SnGeAs4Te8 (C2/m) / HSE06 hybrid DFT / theoretical minimum vertical band gap: 0.449 eV